Calculated properties

HSE06@PBE gives HfO<sub>8</sub>Zr<sub>3</sub> (P-4m2) (uniaxial [001] strain of -2.4%) a theoretical minimum direct band gap of 6.035 eV. PET-OMAD-S (machine-learned potential) predicts that rhombohedral caesium germanium bromide (R3m) has an average volume per atom of 33.5 Å3/atom.